Computed values

Compound, Case, Functional, Remark, Bond dissociation energy at 0 K [eV]
the gas-phase dissociation VBr → V + Br, -, B2GP-PLYP-D3(BJ)//ωB97X-D3(BJ), "not checked against measurements; includes a large, rough spin-orbit shift; a ground state's spin is unsure", 3.59
the gas-phase dissociation MeSO3H → CH2SO2OH + H, parent molecule: methanesulfonic acid, ωB97M-V//ωB97X-D3(BJ), not checked against measurements, 4.46